{"compound": "4H-carborundum", "system": "complex formed by Mg on the Si site and Sc on the Si site, 4H polytype, charge 0, spin 3/2, on the hexagonal site of Si and the quasi-cubic site of Si, about Cs symmetry, nucleus: Si with 4 C at 1.82 to 1.89 Å, 1.82 Å from the atom with the most spin, mean of 2 alike", "method": "DD-PBE0 on HSE06 geometries", "remark": "the ground state is unsure; the isotropic part lacks core polarization", "²⁹Si Fermi contact term [MHz]": 8.78, "A_dip(²⁹Si) (A∥ = A_iso + 2A_dip) [MHz]": 0.18}